When Hf₄SnGeSi₂O₁₆ (P-4m2) is calculated with PBE (remark: doubtful: it includes the strain energy of another functional's geometry), the mixing enthalpy with respect to I-4m2 Hf₂SnSiO₈ and I-4m2 Hf₂GeSiO₈ is 2.610 meV atom⁻¹.